First-principles data

1. FePd9Ag2 (space group P4/mmm), neutral Pd-on-Ag antisite, 24-atom cell, from the pure elements: PBEsol defect formation energy -0.1 eV
2. Sc2Pd2Ge3 (space group P2_1/m), neutral Sc vacancy defect (v_Sc) (12-fold site), relative to the pure elements, supercell of 28 atoms: HSE06 (remark: doubtful: it includes the strain energy of another functional's geometry) defect formation energy 3.2 eV
3. Cu9ZnGa2 (space group P4/mmm), neutral Cu vacancy defect (v_Cu) (site 2 of 4), relative to the pure elements, supercell of 48 atoms: GAM (remark: doubtful: it includes the strain energy of another functional's geometry) defect formation energy 1.5 eV
4. HgZnSTe (space group I2_12_12_1), neutral interstitial S (S_i), relative to the pure elements, supercell of 32 atoms: LDA defect formation energy 1.0 eV
5. LaCuAuGe2 (space group I-4m2), neutral interstitial La (La_i), relative to the pure elements, supercell of 25 atoms: r2SCAN-L (remark: doubtful: it includes the strain energy of another functional's geometry) defect formation energy 3.7 eV
6. Ti3Ta2NbRu6 (space group I4/mmm), neutral Ta-on-Ti antisite defect (Ta_Ti) (site 1 of 2), relative to the pure elements, supercell of 24 atoms: HSE06 (remark: doubtful: it includes the strain energy of another functional's geometry) defect formation energy 1.3 eV
7. LiNb2O4 (space group Pnnm), neutral Li vacancy defect (v_Li), relative to the pure elements, supercell of 28 atoms: SevenNet-0 (machine-learned potential) defect formation energy 2.9 eV
8. In8N5P3 (space group Pm), neutral H interstitial (H_i), relative to the pure elements, supercell of 32 atoms: WC (remark: doubtful: it includes the strain energy of another functional's geometry) defect formation energy 0.3 eV
9. In3AlAs2Sb2 (space group P1), neutral Sb-on-In antisite defect (Sb_In) (site 2 of 3), relative to the pure elements, supercell of 32 atoms: r2SCAN+SOC (remark: doubtful: it includes the strain energy of another functional's geometry) defect formation energy 1.8 eV
10. ZrPd14Au (space group P4/mmm), neutral Pd vacancy defect (v_Pd) (site 2 of 5), relative to the pure elements, supercell of 32 atoms: PBEsol defect formation energy 1.2 eV
11. VNi14Si (space group P4/mmm), neutral Ni vacancy (site 4 of 5), 32-atom cell, from the pure elements: r2SCAN (remark: doubtful) defect formation energy 1.3 eV
12. Si6C5Ge (space group C222), neutral Si vacancy defect (v_Si) (4-fold site), relative to the pure elements, supercell of 48 atoms: SevenNet-0+D3(BJ) (machine-learned potential) defect formation energy 4.3 eV